Calculated properties

compound, symmetry, method, computed least direct gap [eV]
Ca3In2N4, "C2/c, monoclinic", DFT (r2SCAN), 1.34
scheelite-type AgReO4, -, hybrid DFT (HSE06), 3.73
Mg2SnO4, "Cmmm, orthorhombic", hybrid DFT (HSE06), 5.14
CuGaSi2As4, "I-4, tetragonal", DFT (r2SCAN), 0.86
SbS2, "C2/m, monoclinic", DFT (r2SCAN), 2.00
NbO(PO4), "C2/m, monoclinic", DFT (r2SCAN), 3.58
PtP2S7, "C2, monoclinic", rev-vdW-DF2, 1.39
Cs2NiBi2, "Cmcm, orthorhombic", hybrid DFT (HSE06), 1.27